Simulation summary

* tetragonal Ba2ZnAl4Ge3 in P-4m2: r2SCAN meta-GGA lightness (L*) 80, CIELAB red-green coordinate a* -1, CIELAB b* 2, colour coordinate C* (CIELAB) 2
* cubic In7Te in Fm-3m: r2SCAN meta-GGA In 5s projected DOS at the Fermi level (states/eV per In atom) 0.11, In 5p projected DOS at the Fermi level (states/eV per In atom) 0.27, Te 5s projected DOS at the Fermi level (states/eV per Te atom) 0.043, Te 5p projected DOS at the Fermi level (states/eV per Te atom) 0.26
* orthorhombic Fe2Pd6Ga in Fmmm: r2SCAN meta-GGA unscreened plasma frequency 5.12 eV, Fermi-surface rms average of vF 5.46 ×10⁵ m/s, ρλ 13.1 ×10⁻¹⁶ Ω m², smallest principal plasma frequency 4.96 eV, maximum plasma frequency 5.32 eV, ρλ product along the best axis 12.0 ×10⁻¹⁶ Ω m²
* SrMnHf2N4 in Cmcm: r2SCAN meta-GGA size of the Mn NMR quadrupolar coupling CQ 20.4 MHz, maximum manganese nuclear quadrupole resonance (NQR) frequency 5.59 MHz, Vzz(Hf) 7.52 ×10²¹ V/m², quadrupole asymmetry parameter for hafnium 0.16, size of the Hf NMR quadrupolar coupling CQ 613 MHz, maximum hafnium nuclear quadrupole resonance (NQR) frequency 131 MHz
* monoclinic Cs2Ac2US6 in C2/m: r2SCAN+rVV10 shifted to the HSE06 gap refractive index at 589 nm normal to the ab plane 1.94, na(589 nm) 2.07, refractive index along the b axis at 589 nm 2.07
* La2NiRh3Ga4 in P-4m2: r2SCAN meta-GGA B0 116 GPa
* rhombohedral La2Am in R-3m: r2SCAN meta-GGA mean atoms-in-molecules (AIM) basin volume for La 37.0 Å^3, mean atoms-in-molecules (AIM) basin volume for Am 37.0 Å^3
* monoclinic Fe2RhSe4 in C2/m: r2SCAN+rVV10 mean atoms-in-molecules (AIM) basin volume for Fe 11.3 Å^3, mean atoms-in-molecules (AIM) basin volume for Rh 15.1 Å^3, mean atoms-in-molecules (AIM) basin volume for Se 24.5 Å^3
* orthorhombic La7Pt2Ge2 in Imm2: r2SCAN meta-GGA DOS at the Fermi level (SOC included) 0.83 per eV per atom
* RbLiBa2I6 in R3: r2SCAN+rVV10 Li–I nearest-neighbor distance 3.05 Å, Ba–I nearest-neighbor distance 3.39 Å, Rb–I nearest-neighbor distance 3.48 Å
* rhombohedral Mg4Au2In in R-3m: r2SCAN meta-GGA mean atoms-in-molecules (AIM) basin volume for Mg 7.0 Å^3, mean atoms-in-molecules (AIM) basin volume for Au 42.7 Å^3, mean atoms-in-molecules (AIM) basin volume for In 28.1 Å^3
* tetragonal La2Ir4ZnSb3 in P-4m2: r2SCAN meta-GGA mean atoms-in-molecules (AIM) basin volume for La 21.4 Å^3, mean atoms-in-molecules (AIM) basin volume for Ir 23.4 Å^3, mean atoms-in-molecules (AIM) basin volume for Zn 13.4 Å^3, mean atoms-in-molecules (AIM) basin volume for Sb 19.8 Å^3